Simulation summary

Calculations on tetragonal Ba2S3 (barium sulfide) (I41md) with HSEsol yield a formation energy from the elements of -1.87 eV/atom.
With r2SCAN+rVV10, we obtain for monoclinic Sr2GaBr (strontium gallium bromide) (P21/m) a formation energy from the elements of -1.18 eV/atom.
Calculations on monoclinic ZrTiTe4 (zirconium titanium telluride) (P2/m) with r2SCAN+D4 yield a formation energy from the elements of -0.93 eV/atom.
Calculations on orthorhombic Y5Se3 (yttrium selenide) (Pnma) with r2SCAN yield a formation energy from the elements of -1.27 eV/atom.